Calculated properties

We ran r2SCAN+U, of the electrons alone, at long wavelengths on vanadium(V) oxide (No. 85) and found that its optical anisotropy Δn is 0.487 and its refractive index n is 2.304. Measurements on V2O5 (Pmmn) find a refractive index of 2.42.
We ran r²SCAN on the (010) surface of V2Rh2Ge9 (Imm2) and found that its surface energy per unit area is 1.41 J/m².